Crystal, Symmetry, Case, Theory, Result
Sr₄ScNbO₈, C2/m, "+1% [010] uniaxial strain, lateral dimensions fixed", LDA, theoretical band-gap energy 2.25 eV
Sr₅SnO₆, -, free-standing 2D crystal, r²SCAN, effective mass of electrons 1.27 m_0